Simulation summary

[DFT-PBEsol] Ti3MoSi4 [Cmc21], (010) surface, 9.9 Å film: calculated VBM–CBM gap = 0.00 eV
[r²SCAN+D3(BJ)-ATM] (001)-oriented BiLaO₄ surface [C2/c, no. 15], t_film = 10.3 Å: E_vac − E_VBM = 5.93 eV
[DFT-PBEsol] Al₇Co₅Ni₂ [C2/m, no. 12], neutral nickel antisite on the aluminum site (NiAl) (next to 6 Al, 6 Co and 2 Ni), calculated in a cell of 28 atoms: density of electronic states g(E) within roughly 0.4 eV on either side of the Fermi level = 0.637 states/eV per atom, net μ_spin per cell = 0.000 μB, largest on-site spin moment = 0.000 μB
[r²SCAN+SOC] PdGaF6 [P-1], (010) surface, 3.7 Å film: density of electronic states g(E) within roughly 0.2 eV on either side of the Fermi level = 1.364 states/eV per atom
[rev-vdW-DF2] Cl₃In [C2/m, no. 12]: K0 = 16 GPa
[BEEF-vdW] Ti2Bi [I4/mmm], (100) surface, 4.1 Å film (remark: doubtful: it includes the strain energy of another functional's geometry): surface energy σ = 1.21 J/m^2
[PET-OMAD-S+D3(BJ) (machine-learned potential)] LiNa₂PSe₄ [I4̄, no. 82] (remark: without LO-TO splitting): highest optical phonon frequency at Γ = 429 cm^-1
[DFT (r2SCAN)] N₅Sc₈ [R3̄m, no. 166], neutral scandium-site vacancy (VSc) (site 3 of 4), calculated in a cell of 52 atoms: average displacement of first-nearest-neighbor atoms away from the defect site = 0.134 angstrom, maximum displacement of a host atom from its unrelaxed position = 0.143 angstrom